Q: What does RPBE//rev-vdW-DF2 give for the reaction Ru(CH2CHCHCH2)(PhEt)* → Ru(CH2CHCHCH)(PhEt)* + H* on Ru(10-15) precovered with 5.9 NH per nm² (1.69 nm² cell, PhEt: ethylbenzene) (remark: the layer rearranges into a higher form than its reference, and a lower one may exist; the search may have missed a lower arrangement of the layer; it binds differently on the clean surface)?
A: The TS energy shift, covered minus clean surface, gas-referenced is 1.91 eV.

Task: estimate the r2SCAN result for an O atom (bonded to 2 In, 1 Ga and 1 Zn; 3.77 Å from the defect) at interstitial H (charge -1; as a hydroxyl; nearest metals Zn at 2.2 Å, In at 2.4 Å, In at 2.6 Å, In at 2.8 Å and Ga at 3.3 Å) in amorphous indium gallium zinc oxide with an atomic ratio of In:Ga:Zn = 2:3:1 (remark: not checked against measurements; a learned potential made the glass; metals trap two of the electrons, and in HSE06 such forms are almost never as stable as charge +1; without the cell's charged background, about 0.2 eV higher per unit of positive charge; with the core hole its sign may differ).
Answer: O 1s XPS binding energy shift (initial-state approximation) referenced to the mean of all O sites in the defect-free film -0.12 eV and defect-induced initial-state shift in the O 1s binding energy of the same atom -0.05 eV

Task: estimate the PBEsol ΔSCF on r2SCAN+rVV10 geometries result for a C atom (bonded to 3 H and Si; one of 3 alike) of intact adsorbed SiMe3(OMe) on bare monoclinic ZrO2(-111) (coverage 0.75 per nm²) (remark: not checked against measurements; at best metastable, as a reacted form is lower).
Answer: C 1s BE shift, ref. C bonded to 3 H and Si in gaseous SiMe3(OMe) 0.22 eV

Task: estimate the PBEsol result for the band of the Si-H stretch of SiH bonded to two Cl and Si (one mode per cell) at the reacting site after the step SiHCl3(g) → SiHCl2* + Cl* (at the two atoms of one dimer (bare Si and bare Si)) on Si(001)-2×1 with adsorbed Cl on all spectator sites (cell area 2.4 nm²) (remark: the product may have lower forms).
Answer: average length of the stretching bonds 1.493 Å

Task: estimate the PBEsol on HSE06 geometries result for a complex of Nb replacing Sn and Zn replacing Sn (Nb_Sn–Zn_Sn) in cassiterite (tin dioxide) (charge 0, spin 1/2, about Cs symmetry, nucleus: Sn with 6 O at 2.01 to 2.14 Å, 2.14 Å from the atom with the most spin) (remark: the isotropic part lacks core polarization).
Answer: Fermi contact term of the ¹¹⁹Sn hyperfine interaction 162 MHz and axial component b of the tin-119 hyperfine tensor (A∥ = A_iso + 2b) 3.59 MHz

Q: What does HSE06 give for a complex of Ca replacing Ga and interstitial F (Ca_Ga–F_i) in gallium nitride (charge -1, spin 1/2, about C1 symmetry, nucleus: Ga with 4 N at 1.93 to 1.95 Å, 4.5 Å from the atom with the most spin) (remark: the isotropic part lacks core polarization)?
A: The ⁶⁹Ga principal hyperfine coupling constant (smallest in magnitude) is 9.34 MHz, the ⁶⁹Ga principal hyperfine coupling constant (second largest in magnitude) is 9.70 MHz and the principal value of A(⁶⁹Ga) with the greatest magnitude is 25.9 MHz.

Q: What does binary-encounter-Bethe (BEB) theory on Hartree-Fock orbitals with an ωB97M-V threshold give for gaseous SiMe3(OAc) (name: (acetato)trimethylsilane) (remark: this method missed its lab check)?
A: The maximum total electron-impact ionization cross section is 18.2 Å².

Q: What does r2SCAN on HSE06 geometries give for a complex of Li replacing Ga and S replacing O (Li_Ga–S_O) in beta-gallium oxide (charge -1, spin 1/2, on the Ga site with 4 O at a mean 1.84 Å and the O site with 3 Ga at a mean 1.91 Å, about Cs symmetry, nucleus: Li with 3 O at 1.82 to 1.83 Å and 1 S at 2.37 Å, part of the defect, 2.37 Å from the atom with the most spin) (remark: this charge is never the stable one)?
A: The a_iso(⁷Li) is -3.42 MHz, the lithium-7 axial hyperfine parameter (A∥ − a_iso)/2 is 1.48 MHz, the e²qQ/h for ⁷Li is -0.38 MHz and the net spin within the atom's Voronoi cell is 0.007 electrons.

Task: estimate the PBEsol result for Al-site Os impurity at the edge dislocation (b = 1/2⟨110⟩) in aluminum (#225) (b = 1/2⟨110⟩, line direction ⟨112⟩, slip plane (111), defect spacing of 9.8 Å along the line).
Answer: nearest-neighbor distance of Os in the bulk 2.75 Å and Lowdin charge of Os, bulk 0.17 e

Q: What does HSE06-D3(BJ)//r2SCAN+rVV10 give for the reaction SiHCl3(g) → SiCl3* + H* (dissociative adsorption) at the two atoms of one dimer (bare Ge and bare Ge) on Ge(001)-(2×1) with all other surface sites capped by Cl (2.56 nm² surface cell) (remark: r2SCAN+rVV10 missed its lab check on barriers)?
A: The ΔE‡ (from the adsorbed state) is 1.06 eV, the saddle-point energy relative to the separated reactants is 0.25 eV, the energy barrier of the reverse step is 1.99 eV and the overall barrier height, largest energy difference between any state and a later, higher one is 1.06 eV.

Q: What does G0W0@ωB97X-D3(BJ)//ωB97X-D3(BJ) give for gaseous Ru(OH)2 (name: dihydroxoruthenium) (remark: not checked against measurements)?
A: The electron binding energy of occupied level 1, numbered downward from the highest with degenerate levels taken together is 9.0 eV, the electron binding energy of occupied level 2, numbered downward from the highest with degenerate levels taken together is 9.2 eV, the electron binding energy of occupied level 3, numbered downward from the highest with degenerate levels taken together is 9.7 eV, the electron binding energy of occupied level 4, numbered downward from the highest with degenerate levels taken together is 10.8 eV, the electron binding energy of occupied level 5, numbered downward from the highest with degenerate levels taken together is 11.1 eV and the electron binding energy of occupied level 6, numbered downward from the highest with degenerate levels taken together is 11.2 eV.

Q: What does HSE06-D3(BJ)//r2SCAN+rVV10 give for the etch step (*NH)(*O)SiF2 + HF(g) + NH3(g) → (*NH)SiF3 + *OH + NH3(g) (HF breaking the Si-O back bond, with NH3 as the proton's relay; once the site has reacted with 1 HF) on amorphous Si2N2O surface with 1.7 NH2/nm², 3.4 OH/nm² and 3.4 NH/nm² (Si site (starting bonds F 1.58, F 1.60, O 1.62, N 1.68 Å) whose 1.62 Å bond is broken, cell area 1.18 nm²) (remark: not checked against measurements; a proton is already shared or passed in the adsorbed state; one patch of a glass that a learned potential made; one site of one small amorphous model; the surface is metastable, as it has a lower form)?
A: The ΔE_ads of the co-adsorbed reactant pair (negative if favorable) is -1.49 eV.

Q: What does RPBE on r2SCAN geometries give for the recoil ejection of SiF2 from the surface of initially bare β-Si3N4(10-10), then modified (added HF: 6.8 per nm²) (COM kick to SiF2 along the outward normal, 2 Si-N bonds to slab, group's Si at depth 2.26 Å from topmost atom, A_cell = 1.32 nm², T = 0 K) (remark: not checked against measurements)?
A: The ΔE for removal of neutral SiF2 to infinity (all atoms frozen) is 6.95 eV.

Task: estimate the r2SCAN+rVV10 result for the reaction O-Zr(NEtMe)3* → O-Zr(NEtMe)(NMeCHMe)* + HNEtMe (hydrogen transfer between ligands; following O-H* + Zr(NEtMe)4 → O-Zr(NEtMe)3* + HNEtMe; the grafted Zr is bonded to one O and one OH of the surface) on α-cristobalite SiO2(101) with 4.9 single silanols per nm² (1.63 nm² cell).
Answer: zero-point vibrational energy correction to the activation barrier -0.13 eV

Q: What does r2SCAN-D4//rev-vdW-DF2 give for solid Pd(C8H8F6NO2)2 (C8H8F6NO2 has SMILES COCCN=C(C=C([O-])C(F)(F)F)C(F)(F)F) (molecular crystal in P-1 with Z = 2 in the primitive cell, ordered approximant of a disordered structure) (remark: the same calculation in rev-vdW-DF2 missed its lab check on differences between like compounds; melting and decomposition are ignored; this method overstates metal-organics' vapor pressures, on average over tenfold)?
A: The decimal logarithm of the saturated vapour pressure in Pa at 25 °C is -3.7, the decimal logarithm of the saturated vapour pressure in Pa at 100 °C is 0.8, the decimal logarithm of the saturated vapour pressure in Pa at 150 °C is 2.9, the decimal logarithm of the saturated vapour pressure in Pa at 200 °C is 4.6 and the sublimation temperature at 1 Torr vapor pressure is 402 K.

Task: estimate the HSE06 ΔSCF on r2SCAN+rVV10 geometries result for a surface Hf atom (bonded to 3 O, 4 F and H; 2.7 Å below the adsorbate-free surface's top heavy atom) beside intact adsorbed Si2H6 on amorphous HfO2 surface at a coverage of 6.7 F atoms per nm² (adsorbed at an areal density of 0.84/nm²) (remark: its lab check passed, but had no case like this; one small patch, and a learned potential made the glass; the surface is metastable, as it has a lower form; less sure for a transition metal in a compound).
Answer: hafnium 4f7/2 core-electron binding energy shift (ΔCEBE) from the same level in the substrate 0.90 eV

Q: What does ωB97M-V/SMD//B3LYP-D4 with no outer waters give for the aqueous conversion of [Fe(C6H12NO4)(H2O)2]²⁺ (distorted octahedral, sextet, ligand bound by 2 alcohol OH, 1 amine N and 1 carboxyl O, protonated at coordinated alcohol O ×2) to [Fe(C6H13NO4)(OH)(H2O)4]²⁺ (octahedral, sextet, ligand bound by 1 carboxyl O, protonated at alcohol O ×2 and amine N) (balanced by liquid water; ligand, in any protonation state: bicinate) (remark: not checked against measurements)?
A: The ΔG°(25 °C) is 8.5 kJ/mol.

Task: estimate the HSE06 ΔSCF on r2SCAN+rVV10 geometries result for an F atom (bonded to Mo, and to Ti of the surface; one of 2 alike) of intact adsorbed MoF6 on bare TiO2 anatase (101) surface (adsorbed at an areal density of 0.86/nm²) (remark: its lab check passed, but had no case like this; at best metastable, as a reacted form is lower).
Answer: F 1s core-level binding energy (CLBE, from the surface's pre-adsorption vacuum level, aligned to one measured peak) 690.76 eV

Task: estimate the r2SCAN result for an O atom (bonded to 2 In and 1 Ga; to 1 In and 2 Ga without the defect; 1.81 Å from the defect) at an O vacancy with one H 3.7 Å away (charge -1; as H on metal; the missing O was bonded to 1 In and 2 Ga; the metals nearest to the vacant site are In at 1.5 Å, In at 2.0 Å, In at 2.4 Å, In at 3.3 Å and Ga at 3.3 Å) in indium gallium oxide (amorphous, 1 In per 1 Ga) (remark: not checked against measurements; a learned potential made the glass; it may ionize in a larger cell; metals trap two of the electrons, and in HSE06 such forms are almost never as stable as charge +1; without the cell's charged background, about 0.2 eV higher per unit of positive charge; with the core hole its sign may differ).
Answer: O 1s XPS binding energy shift (initial-state approximation) referenced to the mean of all O sites in the defect-free film -0.19 eV and defect-induced initial-state shift in the O 1s binding energy of the same atom -0.39 eV

Task: estimate the r2SCAN on HSE06 geometries result for Ir on Ga's site in InGaZnO4 (P2/m) (Ga and Zn ordered in rows, charge 0, spin 1, about Cs symmetry).
Answer: net spin magnetization summed over all Ga sites 0.03 electrons, net spin magnetization summed over all In sites 0.00 electrons, net spin magnetization summed over all Ir sites 1.39 electrons, net spin magnetization summed over all O sites 0.54 electrons and net spin magnetization summed over all Zn sites 0.05 electrons

Q: What does RPBE-D3//r2SCAN+rVV10 give for acetylacetone (enol) adsorbed on zinc-blende ZnS(110), with one H2S for each top Zn, a third of them split into SH and H (molecularly adsorbed at 0.82 per nm²) (remark: not checked against measurements)?
A: The adsorption energy (negative if bound) is -0.50 eV.

Task: estimate the r2SCAN result for migration of the Ag interstitial in zircon-type hafnium silicate (path: the lowest for long-range travel along one line, charge 0) (remark: a rival form or path lies close; the supercell may bias an open shell's anisotropy; not checked against measurements).
Answer: diffusion barrier at -1.5% volume change under isotropic (hydrostatic) strain 0.064 eV, E_m at +2% biaxial (001) in-plane strain 0.146 eV and E_m under [100] uniaxial stress at -1% strain (most favourable orientation) 0.103 eV

Q: What does PBEsol ΔSCF on r2SCAN+rVV10 geometries give for a P atom (bonded to O and 3 Cl) of intact adsorbed POCl3 on clean Cu(111) (adsorbed at an areal density of 1.14/nm²) (remark: its lab check passed, but had no case like this; at best metastable, as a reacted form is lower)?
A: The P 2p3/2 core-level binding energy (CLBE, Fermi-level reference, aligned to one measured peak) is 133.40 eV.

Task: estimate the HSE06 on r2SCAN geometries result for an H atom (neighbours In at 1.91 Å (which has 4 O), In at 2.05 Å (5 O); nearest O at 2.70 and 2.85 Å) at an O vacancy holding one H (charge 0; as H on metal; the missing O was bonded to 3 In; nearest metals In at 1.9 Å, In at 2.3 Å, In at 2.8 Å, In at 3.1 Å and Ga at 3.1 Å) in amorphous In-Ga-Zn oxide (In:Ga:Zn = 4:1:1) (remark: not checked against measurements; a learned potential made the glass; the structure isn't a minimum in HSE06; this form is never the stable one in HSE06).
Answer: ¹H a_iso 15.1 MHz, smallest-magnitude principal value of the ¹H hyperfine tensor 13.3 MHz, A_mid(¹H) (hyperfine principal value of intermediate magnitude) 13.6 MHz and ¹H hyperfine coupling tensor principal component (largest in magnitude) 18.6 MHz

Q: What does PBEsol on r2SCAN geometries give for V on Ta's site in amorphous Ta4N (mean over sites) (remark: not checked against measurements; a learned potential made the glass; sites were chosen for an easy hop of the host's atom)?
A: The attractive interaction energy with a neighbouring Ta vacancy (negative if repulsive) is -0.27 eV, the migration barrier into a neighboring Ta vacancy is 0.88 eV and the ΔQ relative to Ta self-diffusion (ΔE_m − E_b, vacancy mechanism, E_b > 0 for attraction) is 0.41 eV.

Q: What does ωB97X-D3(BJ) give for the gas-phase activation of CH4 by Ir(Me-amd)(CO) to give the oxidative addition product IrH(Me-amd)(CH3)(CO) (Me-amd: N,N'-dimethylacetamidinate)?
A: The Hirshfeld charge on Ir in the product is 0.20 e.

Q: What does PW6B95-D3(BJ)//ωB97X-D3(BJ) give for the gas-phase protolysis Rh(cod)Cp + HBr → Rh(cod)Br + CpH (cod: 1,5-cyclooctadiene) (remark: the same calculation in ωB97M-V missed its lab check on activation energies; the saddle lies below the separated products)?
A: The ΔH‡ (298 K, singlet path, vs. separated reactants) is 51.2 kJ/mol.

Task: estimate the r2SCAN+rVV10 + transition-state theory with a kT/h prefactor result for a Si dangling bond (backed by three N) near the interface of Si3N4 on the polar faces of Al0.25Ga0.75N (5.1 Å into the amorphous Si3N4 from interface 2, the N face, (000-1), of Al0.25Ga0.75N against Si3N4, total charge 0, reaction: among the atoms of Si-H + NH3, a step that breaks Si-H, Si-H and N-H and forms Si-H, Si-H and H-N) (remark: one path at one site in one model; a more direct path may be much lower; not checked against measurements).
Answer: log10 of the ZPE-corrected forward rate constant in s⁻¹ at 125 °C -9.5, log10 of the ZPE-corrected forward rate constant in s⁻¹ at 400 °C -0.1, log10(k_rev/s⁻¹) with zero-point energy correction at 125 °C -9.5 and log10(k_rev/s⁻¹) with zero-point energy correction at 400 °C -0.1

Q: What does HSE06 give for C replacing O (C_O) in ordered Hf0.5Zr0.5O2 (#7) (on the O site with 2 Hf + 2 Zr neighbours at a mean 2.19 Å, and after electron capture on the O site with 2 Hf + 2 Zr neighbours at a mean 2.19 Å, net spin 0 μB at charge +4 and 1 μB at charge +3, metastable at charge +3) (remark: it has rearranged away from the named sites; the host also self-traps holes; such values missed their lab check)?
A: The photoluminescence linewidth at 0 K for recombination of a valence-band hole with the defect in charge state +3 is 0.48 eV.

Q: What does HSE06 give for a complex of Be replacing Al and Ti replacing Al (Be_Al–Ti_Al) in aluminum nitride (charge -1, spin 1/2, about Cs symmetry, nucleus: Ti with 5 N at 1.91 to 2.74 Å, part of the defect and with the most spin) (remark: not checked against measurements)?
A: The C_Q(⁴⁷Ti) is 31.1 MHz and the quadrupolar asymmetry parameter η_Q is 0.81.

Task: estimate the r2SCAN result for a Ga atom (bonded to 5 O; to 4 O without the defect; 3.43 Å from the defect) at interstitial H (charge -1; as H on metal; nearest metals Ga at 1.6 Å, Ga at 2.5 Å, Zn at 2.7 Å, Ga at 2.8 Å and Zn at 3.0 Å) in gallium zinc oxide (amorphous, 1 Ga per 1 Zn) (remark: not checked against measurements; a learned potential made the glass; usually not the lowest form at this charge; includes a lasting rearrangement of the glass; without the cell's charged background, about 0.2 eV higher per unit of positive charge; with the core hole its sign may differ).
Answer: Ga 1s XPS binding energy shift (initial-state approximation) referenced to the mean of all Ga sites in the defect-free film -0.37 eV and defect-induced initial-state shift in the Ga 1s binding energy of the same atom -0.23 eV

Q: What does r2SCAN on HSE06 geometries give for Pt replacing Si (Pt_Si) in 4H-silicon carbide (#186) (4H polytype, charge +1, spin 1/2, on the hexagonal site of Si, about Cs symmetry, nucleus: Pt with 4 C at 2.01 to 2.07 Å, part of the defect and with the most spin)?
A: The net spin within the atom's Voronoi cell is 0.296 electrons.